| Crystal | Space group | Theory | Calculated VBM–CBM gap [eV] | measured |
|---|---|---|---|---|
| P2Se3 | P2_1/c | HSE06 | 2.5 | - |
| Ba2Mn2OSe2F2 | I4/mmm | HSE06 | 2.7 | - |
| Ca2NiSi3 | Fmmm | r²SCAN | 0.0 | - |
| LaNiInRuO6 | P-1 | r2SCAN+U | 0.3 | - |
| Ca4N2ClF | R-3m | r²SCAN | 2.7 | - |
| PtInSi | P4/nmm | r²SCAN | 0.0 | - |
| La8Fe4Ti4As3N12S | P4mm | r²SCAN | 0.0 | - |
| NaCl-type CdS | - | HSE06 | 1.2 | CdS (phase not stated): band gap 2.4 eV (direct, bulk) |
| Tl2HgS4 | I-4 | r2SCAN+rVV10 | 0.6 | - |
| Fe2O2(OH) | P1 | r2SCAN+U+rVV10 | 1.3 | - |
| VSbP | Pmm2 | r2SCAN+rVV10 | 0.0 | - |
| CoNiB | Ima2 | r²SCAN | 0.0 | - |
| Rb2CdOF2 | Immm | HSE06 | 2.7 | - |
| Zr6MnRu3Zn2O2 | R-3m | r²SCAN | 0.0 | - |
| Cu2InAlSe2S2 | P1 | HSE06 | 1.7 | - |
| Ni2Mo3Cl14 | C2/m | r2SCAN+U+rVV10 | 0.4 | - |